[PBEsol] NbYBe2Si2 in P-3m1, trigonal, neutral Be antisite on the Si site (BeSi), under +2% of biaxial strain in the (0001) plane (on the ordered crystal's own axes), 24-atom cell, from the pure elements: formation energy = 1.30 eV
[r²SCAN] Ti4GeSi7 in C2, monoclinic, neutral Ge antisite on the Si site (GeSi) (site 4 of 5), 24-atom cell, from the pure elements: formation energy = 0.32 eV
[MACE-MPA-0+D3(BJ) (machine-learned potential)] 2H-WSe2, neutral Li interstitial defect (Li_i), under +1% of biaxial strain in the (0001) plane, 24-atom cell, Se-rich: formation energy = -1.26 eV
[LDA] 2H-MoS2 in P63/mmc, neutral S-on-Mo antisite, under +1% of biaxial strain in the (0001) plane, 24-atom cell, Mo-rich (remark: doubtful: it includes the strain energy of another functional's geometry): formation energy = 7.34 eV
[PBEsol] WZrN2 in P-6m2, hexagonal, neutral Zr self-interstitial (Zr_i), 32-atom cell, from the pure elements: formation energy = 4.70 eV
[PBE+D3(BJ)] Al2GaInSe6 in R3, rhombohedral, neutral Se vacancy (VSe) (site 1 of 2), 30-atom cell, from the pure elements (remark: doubtful: it includes the strain energy of another functional's geometry): formation energy = 2.05 eV
[MACE-MPA-0 (machine-learned potential)] GaInCu2O4 in P-6m2, hexagonal, neutral O self-interstitial (O_i), 48-atom cell, from the pure elements: formation energy = -0.14 eV
[PBEsol] cubic Cu3N, neutral F interstitial defect (F_i), 32-atom cell, Cu-rich: formation energy = -2.08 eV
[r²SCAN] SnGeSi2O8 in Cmmm, neutral O vacancy (next to 1 O, 2 Si and 1 Sn), 24-atom cell, from the pure elements: formation energy = 4.15 eV
[SevenNet-l3i5+D3(BJ) (machine-learned potential)] MoWSe3Te in P3m1, trigonal, neutral Mo vacancy (VMo) (next to 3 Se and 3 Te), 36-atom cell, from the pure elements: formation energy = 2.60 eV
[PBE] Ag2Na in Fd-3m, cubic, neutral Ag vacancy (VAg), 24-atom cell, Ag-rich: formation energy = 0.71 eV
[PET-OMat-S (machine-learned potential)] Al3P2As in P3m1, trigonal, neutral As antisite on the Al site (AsAl) (next to 1 As and 3 P), under -1.2% of biaxial strain in the (0001) plane ({111} on the underlying cubic axes), 24-atom cell, from the pure elements: formation energy = 2.44 eV
[SevenNet-0 (machine-learned potential)] CaSi2 in P4_332, cubic, neutral Ca antisite on the Si site (CaSi), 24-atom cell, Si-rich: formation energy = 1.85 eV
[PBEsol] Ta5NbC3 in P1, neutral Ta vacancy (site 2 of 5), 36-atom cell, from the pure elements: formation energy = 5.65 eV
[PBE] Ga3In2Sb5 in P1, triclinic, neutral Ga vacancy (VGa) (site 2 of 3), 30-atom cell, from the pure elements (remark: doubtful): formation energy = 1.97 eV
[PBE] Al3Pt2 in P-3m1, trigonal, neutral Al vacancy (VAl) (6-fold site), 30-atom cell, Al-rich: formation energy = 2.15 eV